First-principles data

Q: What does TASK give for Zn replacing Hf near the interface of an amorphous HfO<sub>2</sub> layer on amorphous InGaZn<sub>4</sub>O<sub>7</sub> (1.9 Å into the amorphous HfO2 from interface 2, at a site bonded to 8 O) (remark: one site in one model; includes a wider rearrangement of the stack; involves a charge at which the stack's own anions bond to each other; not converged with the cell's size; the same calculation in HSE06 missed its lab check)?
A: The transition level above valence band of amorphous InGaZn4O7 (0/-2) is 0.92 eV.

Q: What does TASK give for interstitial F near the interface of amorphous Al2O3 on amorphous InGaZn4O7 (3.7 Å into the amorphous Al2O3 from interface 1, bonded to 1 Al at charge +1, bonded to 2 Al at charge -1) (remark: one site in one model; one charge is only metastable; the glass itself may hold the carrier; includes a wider rearrangement of the stack; involves a charge at which the stack's own anions bond to each other; the defect moves or rebonds away from this site; its depth differs with its charge; the same calculation in HSE06 missed its lab check)?
A: The transition level above valence band of amorphous InGaZn4O7 (+1/0) is -0.13 eV and the transition level above valence band of amorphous InGaZn4O7 (+1/-1) is -0.23 eV.